{"formula": "orthorhombic BaCoO3", "sg": "Cmcm, no. 63", "case": "(100)-oriented surface, 5.7 Å slab", "xc": "DFT (r2SCAN)", "magnetic moment per atom [Bohr magnetons per atom]": 0.6}
{"formula": "rhombohedral LuAlB2O6", "sg": "R-3, no. 148", "case": "Cd atom occupying an Al lattice site, substitution level 1/4", "xc": "r²SCAN+D3(BJ)", "total spin moment per cell [μ_B]": 1, "maximum local spin moment [μ_B]": 0.094}
{"formula": "SiBiSe3", "sg": "R-3", "xc": "HSE06+D3(BJ)", "theoretical width of the largest electronic gap close to EF [eV]": 1.327, "theoretical ε(lowest unoccupied) − ε(highest occupied) [eV]": 1.327}
{"formula": "ilmenite-type ZnSnO3", "sg": "R-3, no. 148", "case": "Sc atom occupying a Zn lattice site, substitution level 1/8", "xc": "MACE-MPA-0 (machine-learned potential)", "energy of substitution [eV]": -4.9}
{"formula": "monoclinic Al2O3", "sg": "C2/c, no. 15", "case": "(010)-oriented surface, 8.6 Å slab", "xc": "r²SCAN+D3(BJ)-ATM", "E_vac − E_CBM [eV]": 3.1, "experiment": "Al2O3 (phase not stated): electron affinity 1 eV"}
{"formula": "tetragonal CrMn2Ni", "sg": "P4/mmm, no. 123", "case": "(110)-oriented surface, 6.1 Å slab", "xc": "DFT (r2SCAN)", "remark": "doubtful", "theoretical electronic band gap [eV]": 0.0}
{"formula": "orthorhombic AuSn", "sg": "Pnma, no. 62", "case": "(100)-oriented surface, 4.3 Å slab", "xc": "HISS", "E_vac − EF [eV]": 4.5}
{"formula": "triclinic Ga2AlPSb2", "sg": "P1, no. 1", "case": "Sn atom occupying a P lattice site (next to 3 Al and 1 Ga), substitution level 1/6", "xc": "DFT (LDA)", "remark": "doubtful: it includes the strain energy of another functional's geometry", "energy of substitution [eV]": 1.4}